Calculated properties

formula & system & functional & remark & ZPE correction to E$_{TS}$ (reference: separated reactants) [eV] \\
\hline
Si(100)-(2×1), with one OH and one H on each dimer, and every OH on the same side of the row & reaction O-H* + RuCp2 → O-Ru(C5H5)* + CpH (RuCp2 = bis(cyclopentadienyl)ruthenium), 1.18 nm² cell & r2SCAN+rVV10 & - & -0.11 \\
GaN(0001) with three OH and one H$_{2}$O per four surface Ga atoms & reaction O-H* + Ru(EtCp)2 → O-Ru(EtCp)* + EtCpH (Ru(EtCp)2 = bis(ethylcyclopentadienyl)ruthenium), 1.05 nm² cell & r2SCAN+rVV10 & the polar slab has an unscreened field; the slab has a lower form & 0.04 \\
amorphous Si$_{3}$N$_{4}$ with 4.3×10¹⁴ cm⁻² NH$_{2}$ and 4.3×10¹⁴ cm⁻² NH & reaction N-H* + Y(MeCp)3 → N-Y(MeCp)2* + MeCpH (Y(MeCp)3 = tris(methylcyclopentadienyl)yttrium), 1.16 nm² cell & r2SCAN+rVV10 & one patch of a glass that a learned potential made; the reference surface relaxed to a lower form; the slab has a lower form & -0.10 \\